With HSE06, we obtain for CdB2HfO6 [R-3] a computed bandgap of 5.80 eV.